DFT results

amorphous SiO2 with a surface OH density of 4.1 nm⁻², reaction O-H* + SiH3(NiPr2) → O-SiH2(NiPr2)* + H2 (first ligand exchange), 1.45 nm² cell by transition-state theory on HSE06-D3(BJ)//r²SCAN+rVV10 (remark: r2SCAN+rVV10 missed its lab check on barriers; one patch of a glass that a learned potential made) => log10 of the rate constant (s⁻¹) for reaction from the adsorbed state at 100 °C -6.0, log10 of the rate constant (s⁻¹) for reaction from the adsorbed state at 200 °C -2.0, log10 of the rate constant (s⁻¹) for reaction from the adsorbed state at 300 °C 0.6, log10 of the rate constant (s⁻¹) for reaction from the adsorbed state at 400 °C 2.5